Simulation summary

HgZn4STe4 (R3m) / Stillinger-Weber (force field) / frequency of the lowest Γ-point optical mode (negative values denote imaginary frequencies): 30.46 cm-1
Sr2Ni4Ga3Sn (C222) / TASK / average DOS within approximately ±0.4 eV of the Fermi level: 0.516 states/eV per atom
Ti$_2$Ru (Cmcm) / HSE06 / average DOS within approximately ±0.4 eV of the Fermi level: 0.538 states/eV per atom
Ti$_2$FeRh$_5$B$_2$ (P4/mbm), neutral missing Ti atom ($\mathrm{V_{Ti}}$), 40-atom cell / HSE06 (remark: doubtful) / DOS spin polarization near E$_F$: 3.84 % / total spin moment m$_s$ of the cell: 21.21 Bohr magnetons
HfTiMoCo (F$\bar{4}$3m), neutral Hf-on-Co antisite ($\mathrm{Hf_{Co}}$), 32-atom cell / v2-sregTM / average DOS within approximately ±0.4 eV of the Fermi level: 0.696 states/eV per atom
Ga$_5$NP$_4$ (100) surface (Imm2), 3.7 Å film / r2SCAN / γ$_{surf}$: 0.65 J/m^2
Zr$_5$Zn (P4/mmm), In substitutional on Zn ($\mathrm{In_{Zn}}$), 25% In / mBEEF / average DOS within approximately ±0.4 eV of the Fermi level: 1.149 states/eV per atom
hexagonal MnFeP (P$\bar{6}$2m), neutral missing P atom ($\mathrm{V_{P}}$) (next to 3 Fe and 6 Mn), 27-atom cell, from the pure elements / r2SCAN / E$_{form}$: 2.54 eV
RbNaPtAs$_2$ (C2/c) / PBEsol / calculated width of the largest electronic gap close to E$_F$: 0.216 eV / calculated E$_{gap}$ (HOMO-LUMO): 0.216 eV
CuInTe$_2$ (Pmn2$_1$), Cd substitutional on Cu ($\mathrm{Cd_{Cu}}$), 1 in 8 / vdW-DF2 (remark: doubtful: it includes the strain energy of another functional's geometry) / energy of substitution: -0.30 eV
Pd$_9$NiSn$_2$ (P4/mmm), Al substitutional on Sn ($\mathrm{Al_{Sn}}$), 1 in 4 / PBEsol+DMFT / maximum long-time d-shell magnetic moment in the paramagnetic phase: 0.635 Bohr magnetons / largest unscreened (instantaneous) d-shell local moment: 1.076 Bohr magnetons
CuAsO$_2$ (P$\bar{1}$), sheet, 2 layers / PBEsol+D3(BJ) / CBM depth below vacuum: 3.12 eV
HfNb$_{11}$ (Cmmm) / PET-MAD-S 1.6 (machine-learned potential) / heat of formation: 0.01 eV atom⁻¹
Ba$_3$SiO$_5$ (I4/mcm), Br substitutional on O ($\mathrm{Br_{O}}$) (next to 6 Ba), 1 in 20 / PBEsol (remark: doubtful: the moment doesn't fit the electron count, so bands are partly filled on this k-mesh) / total spin moment m$_s$ of the cell: 0.716 Bohr magnetons / largest on-site spin moment: 0.021 Bohr magnetons
Y$_3$AuAl$_3$Si$_2$ (P31m), neutral missing Au atom ($\mathrm{V_{Au}}$), 54-atom cell, from the pure elements / rev-vdW-DF2 (remark: doubtful: it includes the strain energy of another functional's geometry) / E$_{form}$: 1.29 eV
V4CrMn3 (P4/mmm), (110) surface, 10.1 Å film / GAM (remark: doubtful: it includes the strain energy of another functional's geometry) / γ$_{surf}$: 3.65 J/m^2
SrSnS$_2$ (P2$_1$/m) / EV93 / calculated band gap: 0.84 eV
Bi$_2$Pt$_2$O$_7$ (Fd$\bar{3}$m), Cr substitutional on Pt ($\mathrm{Cr_{Pt}}$), 1 in 8 / PBEsol / energy of substitution: -3.66 eV
Pt$_4$NiAu (110) surface (P4/mmm), 7.8 Å film / WC / magnetization M: 0.24 μ_B/atom
TiSnS$_3$Se (110) surface (Imm2), 15.1 Å film / optB88-vdW (remark: doubtful: it includes the strain energy of another functional's geometry) / γ$_{surf}$: 0.37 J/m^2
TiCo$_4$Cu (F$\bar{4}$3m) / r2SCAN (remark: doubtful) / average DOS within approximately ±0.4 eV of the Fermi level: 0.897 states/eV per atom / DOS spin polarization near E$_F$: -56.27 % / largest on-site spin moment: 1.623 Bohr magnetons
InVO4 (Cmcm), Sc substituting for V, 1 in 6 / HSE06 / energy of substitution: 3.36 eV
HfTi$_2$N$_2$ (Immm) / r2SCAN+SOC / average DOS within approximately ±0.2 eV of the Fermi level: 0.389 states/eV per atom
6R-TaSe$_2$, La substitutional on Ta ($\mathrm{La_{Ta}}$) (site 1 of 2), 1 in 8 / MACE-MPA-0 (machine-learned potential) (remark: doubtful: it includes the strain energy of another functional's geometry) / energy of substitution: -0.14 eV
Ba$_2$SrAu (P4/mmm) / r2SCAN / cell length a: 4.087 angstrom / lattice parameter c: 10.89 angstrom
orthorhombic MgSiN$_2$, Mn substitutional on Mg ($\mathrm{Mn_{Mg}}$), 1 in 8 / LDA / total spin moment m$_s$ of the cell: 5 Bohr magnetons / largest on-site spin moment: 4.615 Bohr magnetons
Mo$_3$Ni (Pm$\bar{3}$n), neutral missing Mo atom ($\mathrm{V_{Mo}}$), 32-atom cell, Mo-rich / MACE-MPA-0 (machine-learned potential) / E$_{form}$: 2.45 eV
Ta$_3$Mo$_5$ (P4/mmm), W substitutional on Mo ($\mathrm{W_{Mo}}$) (next to 2 Mo and 6 Ta), 1 in 20 / PBEsol / average DOS within approximately ±0.4 eV of the Fermi level: 0.568 states/eV per atom
PtPdNi$_2$, (11-20) film, about 8 Å thick, with Co for the outermost Pd / HSE06 / E$_{vac}$ − E$_F$: 4.37 eV
LaI3 (Cmcm), sheet, 3 layers / HISS / VBM depth below vacuum: 6.87 eV
RaAg$_2$SnSe$_4$ (I222), neutral Se-on-Ag antisite ($\mathrm{Se_{Ag}}$), 32-atom cell / r2SCAN / average outward relaxation of the first-neighbor shell around the defect: 0.083 angstrom / maximum change in position of a host atom: 0.229 angstrom
ScBi$_2$S$_4$Cl (010) surface (C2/m), 9.8 Å film / HISS / calculated minimum vertical band gap: 2.155 eV